Q: What does hybrid DFT (HSE06) give for Zn on Si's site in diamond cubic Si [Fd-3m] (charge 0, spin 1, about C3v symmetry, nucleus: Si with 1 Zn at 2.34 Å and 3 Si at 2.34 Å, 2.34 Å from the atom with the most spin) (remark: the ground state is unsure; sensitive to the k-mesh; rough, as it's sensitive to the k-mesh; the isotropic part lacks core polarization)?
A: The ²⁹Si principal hyperfine coupling constant (smallest in magnitude) is 10.4 MHz, the middle principal silicon-29 HFC value by magnitude is 10.4 MHz and the ²⁹Si principal hyperfine coupling constant of largest magnitude is 12.5 MHz.